First-principles data

With HSE, we obtain for N on O's site in a stack of amorphous Ta2O5 between TiN(001) electrodes (2.1 Å from the electrode's outer plane at interface 1, at a site bonded to 2 Ta + 1 Ti, 8.6×10¹³ per cm²) (remark: one site in one model; not checked against measurements) a formation energy at the electrode's Fermi level (against N2 molecules and O2 molecules) of 2.50 eV.
With r²SCAN, we obtain for Si on Al's site in a stack of amorphous Al2O3 between Ru(0001) electrodes (2.4 Å from the outermost electrode layer at interface 1, site with 3 O + 2 Ru nearest neighbours, areal density 10.5×10¹³ cm⁻²) (remark: one site in one model; not checked against measurements) a formation energy at the electrode's Fermi level (against Si and fcc Al) of 1.11 eV.
With LAK, we obtain for N on O's site in a stack of amorphous SiO2 between Mo(110) electrodes with 1.8 more O per nm² (site in the amorphous SiO2 film with 2 Si bonds, 8.9 Å from the electrode's outermost plane at interface 1, 8.9×10¹³ cm⁻²) (remark: one site in one model; includes a wider rearrangement of the stack; a lone defect's would differ; not checked against measurements) a formation energy at the electrode's Fermi level (against N2 molecules and O2 molecules) of 4.38 eV.
Calculations on interstitial O in a stack of amorphous SiO2 between TaN(001) electrodes with 4.0 more O per nm² (2.1 Å from the electrode's outer plane at interface 2, 8.0×10¹³ per cm²) with r²SCAN (remark: one site in one model; not checked against measurements) yield a formation energy at the electrode's Fermi level (against O2 molecules) of -3.74 eV.
With r²SCAN, we obtain for V_O in the a-HfO2/W(110) stack (two W(110) electrodes, O excess of 6.2 nm⁻²) (site in the amorphous HfO2 film with 4 Hf bonds, 3.6 Å from the electrode's outermost plane at interface 2, 8.8×10¹³ cm⁻²) (remark: one site in one model; not checked against measurements) a formation energy at the electrode's Fermi level (against O2 molecules) of 6.48 eV, a scavenging energy to move this site's O into the electrode (negative if favourable) (between the electrode's inner atoms) of 6.56 eV and an energy to move this site's O to the nearer interface (negative if favourable) of 2.16 eV.
With HSE, we obtain for Mg substituting for Si in a stack of amorphous SiO2 sandwiched between Ru(0001) electrodes, with 1.1 nm⁻² of excess O (distance 2.8 Å to the electrode's outermost atomic plane, interface 1, bonds to 4 O, 10.5×10¹³ cm⁻²) (remark: one site in one model; run without spin; a hybrid's energy for a metal is a doubtful reference; not checked against measurements) a formation energy at the electrode's Fermi level (against hcp Mg and Si) of 0.89 eV.
Calculations on an O vacancy in a stack of monoclinic ZrO2(010) sandwiched between TiN(001) electrodes (site in the monoclinic-phase ZrO2 film with 3 Zr bonds, 7.2 Å from the electrode's outermost plane at interface 1, 9.2×10¹³ cm⁻²) with LAK (remark: one site in one model; includes a wider rearrangement of the stack; not checked against measurements) yield a formation energy at the electrode's Fermi level (against O2 molecules) of 5.80 eV, a scavenging energy to move this site's O into the electrode (negative if favourable) (in a vacancy of N that the electrode already has) of 1.33 eV and an energy to move this site's O to the nearer interface (negative if favourable) of 0.23 eV.
Calculations on Cl on N's site in a stack of orthorhombic Hf0.5Zr0.5O2 between TiN(111) electrodes with 5.6 more O per nm² (0.9 Å inside the electrode from interface 1, at a site bonded to 6 Ti, 6.3×10¹³ per cm²) with r²SCAN (remark: one site in one model; not checked against measurements) yield a formation energy at the electrode's Fermi level (against Cl2 molecules and N2 molecules) of 4.55 eV.
Calculations on an N vacancy in a TaN(001)/amorphous Al2O3/TaN(001) stack with 4.8 more O per nm² (N = 8.0×10¹³ cm⁻², inside the electrode at 4.4 Å from interface 1, first shell of 6 Ta) with HSE (remark: one site in one model; not checked against measurements) yield a formation energy at the electrode's Fermi level (against N2 molecules) of -0.08 eV.
Calculations on the Al_Hf substitution in the Ti3AlC(001)/amorphous HfO2/Ti3AlC(001) sandwich (2.9 Å from the outermost electrode layer at interface 1, site with 1 Al + 5 O nearest neighbours, areal density 7.2×10¹³ cm⁻²) with HSE (remark: one site in one model; includes a wider rearrangement of the stack; run without spin; a hybrid's energy for a metal is a doubtful reference; not checked against measurements) yield a formation energy at the electrode's Fermi level (against fcc Al and hcp Hf) of 1.07 eV.
With r²SCAN, we obtain for an O vacancy in a sandwich of amorphous HfO2 between TiN(001) electrodes (site in the amorphous HfO2 film with 3 Hf bonds, 7.2 Å from the electrode's outermost plane at interface 2, 8.6×10¹³ cm⁻²) (remark: one site in one model; only metastable here; includes a wider rearrangement of the stack; not checked against measurements) a formation energy at the electrode's Fermi level (against O2 molecules) of 6.31 eV, a scavenging energy to move this site's O into the electrode (negative if favourable) (between the electrode's inner atoms) of 7.90 eV, a scavenging energy to move this site's O into the electrode (negative if favourable) (in a vacancy of N that the electrode already has) of 1.68 eV and an energy to move this site's O to the nearer interface (negative if favourable) of 1.53 eV.
Calculations on substitutional Ti_Si in the a-SiO2-based stack between TiN(001) electrodes, O excess 1.7 nm⁻² (2.1 Å from the outermost electrode layer at interface 1, site with 1 N + 3 O nearest neighbours, areal density 8.6×10¹³ cm⁻²) with r²SCAN (remark: one site in one model; not checked against measurements) yield a formation energy at the electrode's Fermi level (against hcp Ti and Si) of -1.57 eV.
With LAK, we obtain for interstitial O in a Mo(110)/m-HfO2(010)/Mo(110) stack (3.4 angstrom beneath interface no. 1 within the electrode, 9.4×10¹³ per square centimetre) (remark: one site in one model; not checked against measurements) a formation energy at the electrode's Fermi level (against O2 molecules) of -0.61 eV.
Calculations on C interstitial in an Mo(110)-electroded amorphous Al2O3 stack (separation of 1.3 Å from the electrode's top atomic plane facing interface 1, areal concentration 8.9×10¹³ cm⁻²) with LAK (remark: one site in one model; includes a wider rearrangement of the stack; not checked against measurements) yield a formation energy at the electrode's Fermi level (against graphite) of 0.49 eV.
Calculations on O interstitial in an W(110)-electroded amorphous Al2O3 stack (3.5 angstrom beneath interface no. 1 within the electrode, 8.8×10¹³ per square centimetre) with HSE (remark: one site in one model; not checked against measurements) yield a formation energy at the electrode's Fermi level (against O2 molecules) of 0.71 eV.
With GGA-PBEsol, we obtain for Al on Ti's site in a stack of amorphous HfO2 and amorphous SiO2 between TiN(001) electrodes with 1.7 more O per nm² (in the electrode's outer plane at interface 1 (with the amorphous HfO2), at a site bonded to 5 N + 1 O, 8.6×10¹³ per cm²) (remark: one site in one model; not checked against measurements) a formation energy at the electrode's Fermi level (against fcc Al and hcp Ti) of 1.57 eV.
With GGA-PBEsol, we obtain for an N vacancy in a sandwich of amorphous Al2O3 between TiN(001) electrodes (N = 8.6×10¹³ cm⁻², inside the electrode at 4.2 Å from interface 1, first shell of 6 Ti) (remark: one site in one model; not checked against measurements) a formation energy at the electrode's Fermi level (against N2 molecules) of 2.71 eV.
With r²SCAN, we obtain for N on O's site in a stack of orthorhombic Hf0.5Zr0.5O2 between W(001) electrodes with 6.0 more O per nm² (interface 1, first electrode layer from the oxide, 1 tungsten and 2 zirconium neighbours, N = 7.5×10¹³ cm⁻²) (remark: one site in one model; the defect moves or rebonds away from this site; includes another atom's leaving its site; includes a wider rearrangement of the stack; not checked against measurements) a formation energy at the electrode's Fermi level (against N2 molecules and O2 molecules) of 2.33 eV.
With r²SCAN, we obtain for interstitial O in a stack of amorphous HfO2 between Ru(0001) electrodes (1.5 Å from the electrode's outer plane at interface 2, 10.5×10¹³ per cm²) (remark: one site in one model; not checked against measurements) a formation energy at the electrode's Fermi level (against O2 molecules) of -3.27 eV.
Calculations on oxygen vacancy in TaN(001)/a-HfO2/TaN(001) stack (+4.8 O/nm²) (site in the amorphous HfO2 film with 3 Hf bonds, 5.7 Å from the electrode's outermost plane at interface 1, 8.0×10¹³ cm⁻²) with LAK (remark: one site in one model; only metastable here; includes a wider rearrangement of the stack; not checked against measurements) yield a formation energy at the electrode's Fermi level (against O2 molecules) of 6.49 eV, a scavenging energy to move this site's O into the electrode (negative if favourable) (in a vacancy of N that the electrode already has) of 4.85 eV and an energy to move this site's O to the nearer interface (negative if favourable) of 3.10 eV.
Calculations on V_O in an Pt(111)/m-HfO2(010)/Pt(111) stack (2.1 Å from the outermost electrode layer at interface 2, site with 3 Hf + 1 Pt nearest neighbours, areal density 9.4×10¹³ cm⁻²) with GGA-PBEsol (remark: one site in one model; not checked against measurements) yield a formation energy at the electrode's Fermi level (against O2 molecules) of 2.74 eV, a scavenging energy to move this site's O into the electrode (negative if favourable) (between the electrode's inner atoms) of 3.83 eV and an energy to move this site's O to the nearer interface (negative if favourable) of 0.01 eV.
Calculations on O interstitial in an Pt(111)-electroded amorphous SiO2 stack (separation of 1.0 Å from the electrode's top atomic plane facing interface 2, areal concentration 9.9×10¹³ cm⁻²) with GGA-PBEsol (remark: one site in one model; not checked against measurements) yield a formation energy at the electrode's Fermi level (against O2 molecules) of -1.38 eV.